crystal, symmetry, case, method, remark, result
BaAu2Sn, P63/mmc, "lead dopant on a tin site, substituted fraction x = 1/8", BEEF-vdW, doubtful: it includes the strain energy of another functional's geometry, ΔE_sub 0.3 eV
ErMn2Si2(100) surface, I4/mmm, film thickness 3.8 Å, PBEsol, -, DOS spin polarization near EF -61.74 %; max. atomic spin moment ms 2.510 μB
IrRh8(001) surface, I4/mmm, film thickness 5.7 Å, PBEsol, -, electronic density of states near the Fermi level (within about 0.2 eV) 1.513 states/eV per atom
La3Pt2Si4(110) surface, C2/m, film thickness 7.8 Å, LDA, -, electronic density of states near the Fermi level (within about 0.2 eV) 0.679 states/eV per atom
CoNi3Cu10, C2, -, HISS, -, calculated band gap 0.0 eV
tantalum disulfide (TaS2), -, "arsenic dopant on a sulfur site in a sheet, substituted fraction x = 1/24", optPBE-vdW, -, electronic density of states near the Fermi level (within about 0.4 eV) 0.449 states/eV per atom
Ba2HgS3, Pnma, "antimony dopant on a sulfur site (site 1 of 3), substituted fraction x = 1/24", WC, -, total spin moment per cell 1 μB; max. atomic spin moment ms 0.600 μB
Y2Pd5PtSi, Cm, -, SOGGA11, doubtful: it includes the strain energy of another functional's geometry, "E_mix (ref. Y2Pt6Si and Y2Pd6Si, both R-3m) -9.381 meV per atom"